DFT results

## HfN(100)/TiTc(100) stack
r²SCAN+rVV10 results
work of interfacial separation: 6.25 J/m2
shortest interfacial contact distance: 2.21 Å
work function difference (film minus the substrate): -1.86 eV

## CsF(100)/PbZrO3(001) heterostructure
r²SCAN+rVV10 with HSE06 band edges results
hole barrier from the film into the substrate: -2.96 eV
electron barrier from the substrate into the film: 0.855 eV

## Ca2IrTaO6 [No. 14], partner: Ag(111)
r2SCAN meta-GGA results
r²SCAN adhesion energy per unit area on silver (111): 0.76 J/m2

## Ge/Al0.625Ga0.375As0.875Sb0.125 heterojunction, strained to GaAs (110)
HSE06 + SOC results
remark: this method failed a lab check: barrier for electrons
electron barrier from the first layer into the second layer: 0.126 eV